Calculated properties

formula & symmetry & method & result \\
\hline
LiICl4 & P-1 & r²SCAN+rVV10 & lowest optical vibration at Γ 79 cm⁻¹; highest vibration at Γ, with the longitudinal shift 386 cm⁻¹; total width of the hyperbolic ranges 249 cm⁻¹; lowest polar vibration 92 cm⁻¹ \\
Tl3AsTe3 & P1 & r²SCAN+rVV10 & lowest optical vibration at Γ 21 cm⁻¹; highest vibration at Γ, with the longitudinal shift 201 cm⁻¹ \\
Li2BC & P63/mmc & r²SCAN+rVV10 & lowest optical vibration at Γ 36 cm⁻¹; highest vibration at Γ, without the longitudinal shift 1179 cm⁻¹ \\
SrIBr & Pbcm & r²SCAN+rVV10 & lowest optical vibration at Γ 11 cm⁻¹; highest vibration at Γ, with the longitudinal shift 180 cm⁻¹; mean frequency of the polar vibrations 12 cm⁻¹ \\
Zr4CN3 & P4/mmm & r²SCAN & lowest optical vibration at Γ 149 cm⁻¹; highest vibration at Γ, without the longitudinal shift 550 cm⁻¹ \\
LiBO2 & P21/c & r²SCAN+rVV10 & lowest optical vibration at Γ 116 cm⁻¹; highest vibration at Γ, with the longitudinal shift 1609 cm⁻¹ \\
RbB2F7 & P-42_1m & r²SCAN+rVV10 & lowest optical vibration at Γ 56 cm⁻¹; highest vibration at Γ, with the longitudinal shift 1297 cm⁻¹ \\
NaAlSiO4 & P1 & r²SCAN+rVV10 & lowest optical vibration at Γ 36 cm⁻¹; highest vibration at Γ, with the longitudinal shift 1134 cm⁻¹ \\